Simulation summary

At the PBEsol level, Ba5Te3SSe (Cm, no. 8) (+3.6% shear strain between [001] and [010]) shows a calculated bandgap of 1.4 eV.
According to r2SCAN, LaPdSi (I41md, no. 109) (+2.25% uniaxial strain along [110]) has a calculated bandgap of 0.0 eV.
According to LDA, CsI2 (C2/m) (+1% biaxial strain in the (100) plane) has a calculated bandgap of 1.6 eV.
At the HISS level, SnSiGe3O9 (C2) shows a calculated bandgap of 5.0 eV.